Crystal, Symmetry, Case, Theory, Isotropic surface stress f (tensile positive) [N/m]
(001)-oriented SmRhZn surface, "Pnma, No. 62", terminated by Sm over Rh, DFT (r2SCAN), 1.2
(310)-oriented ScNb4C4 surface, "I4/m, No. 87", terminated by Nb over ScNb2C4, DFT (r2SCAN), 3.4
(001)-oriented NbSi surface, "Cmcm, No. 63", terminated by a half-occupied layer of NbSi over NbSi, DFT (r2SCAN), 2.3
(21-31)-oriented Ni2In-type Cu2In surface, -, terminated by a half-occupied layer of Cu over In, DFT (r2SCAN), 2.2
(100)-oriented Ca2Ir3Al9 surface, "Cmcm, No. 63", terminated by CaIrAl2 over Al, DFT (r2SCAN), 1.7
(010)-oriented BaMgH4 surface, "Cmcm, No. 63", terminated by 2 H over Ba, DFT (r2SCAN), 0.3
(103)-oriented Zr3AuIn2 surface, "P4/mmm, No. 123", terminated by Zr3AuIn2 over Zr3AuIn2, DFT (r2SCAN), 1.8
(0001)-oriented Sc4PdPt2 surface, "R-3m, No. 166", terminated by Sc over Pt, DFT (r2SCAN), 1.9
(001)-oriented SrRhSi2 surface, "P2_1/m, No. 11", terminated by Si over Sr, DFT (r2SCAN), -0.4
Bi2GaO5, C2/c, "(20-1) surface, ending in O over O and Bi", DFT (r2SCAN), 0.7
(112)-oriented YWN2 surface, "Pnma, No. 62", terminated by N over N and YW, DFT (r2SCAN), 2.0
(001)-oriented MgTaIr2 surface, "I4/mmm, No. 139", terminated by a half-occupied layer of MgTa over 2 Ir, DFT (r2SCAN), 0.3